Pt3S4Te2 (C2/m) was studied in HSE06+D3(BJ), where its calculated highest occupied to lowest unoccupied eigenvalue gap equals 0.174 eV.
Within HSEsol, a vanadium-on-Ti substitution in karrooite (magnesium dititanate) (Cmcm) (1 of 12 replaced) is found to have a calculated largest spacing between adjacent energy levels near the Fermi level of 3.274 eV, a calculated highest occupied to lowest unoccupied eigenvalue gap of 3.274 eV, a total magnetization of the cell of 1 μB and a largest on-site spin moment of 0.981 μB. Measurements on undoped MgTi2O5 (Cmcm) find a band gap of 3.6 eV (298 K).
La$_2$Co$_3$RhPt$_6$ (C2/m) was studied in HSE06 hybrid DFT (remark: not the ground state; doubtful: the cell isn't fully relaxed), where its calculated band gap equals 0.00 eV.
ordered PdPtNi$_2$Si$_{1.5}$Ge$_{0.5}$ (Pm) was studied in r2SCAN meta-GGA, where its average DOS within approximately ±0.4 eV of the Fermi level equals 0.199 states/eV per atom and its mixing enthalpy with respect to P21/m PdPtNi$_2$Ge$_2$ and P21/m PdPtNi$_2$Si$_2$ equals 0.855 meV per atom.